Crystal & Case & Theory & Ag–S(ligand) distance [Å] & Ag–O(water) bond distance [Å] \\
\hline
[Ag(S$_2$O$_3$)(H$_2$O)]⁻ dissolved in water & linear, singlet, ligand bound by 1 S; ligand, in any protonation state: thiosulfate & B3LYP-D4/C-PCM with no outer waters & 2.357 & 2.211 \\